First-principles data

[rVV10] MoZrSe2Te2 (P-6m2): mean density of states in a window of roughly ±0.2 eV centred on EF = 0.613 states/eV per atom, elastic stiffness coefficient c11 = 6.64 GPa, elastic stiffness coefficient c12 = 82.66 GPa, elastic stiffness coefficient c13 = 18.35 GPa, elastic stiffness coefficient c33 = 54.24 GPa, elastic stiffness coefficient c44 = 9.38 GPa
[HSE06] Ta2Zr3 (Fmmm) (remark: without LO-TO splitting): maximum zone-center phonon frequency (no LO-TO splitting) = 151 1/cm
[HSE06] Ga4CdP4Se (R3m): computed smallest direct gap = 2.111 eV, directionally averaged hole effective mass (harmonic mean) = 0.254 m0
[r2SCAN] Ag2BaSiSe4 (I-42m), under biaxial strain of +0.5% in the (001) plane: computed smallest direct gap = 1.435 eV
[LDA] Ga4B2As3Sb3 (P3m1), under biaxial strain of +1.5% in the (0001) plane: elastic strain energy = 4.460 meV per atom, mean in-plane stress (negative in compression) = 2.119 GPa
[SCAN] rhombohedral aluminium carbide (R-3m): computed E_gap = 1.6 eV [measured: band gap = 3.0 eV (approximate value)]
[r2SCAN] Y3PdZn2 (P4/mmm): mean atomic volume = 22 A^3/atom
[rMS-RPBEl] AlGaVTi (Pmmm): computed E_gap = 0.0 eV